Crystal, observed, Theory, Remark, Lattice thermal conductivity along the c axis at 300 K [W/(m K)]
1T-zirconium(IV) sulfide, thermal conductivity 2.22 W/(m K), r2SCAN+D3(BJ), doubtful, 3.707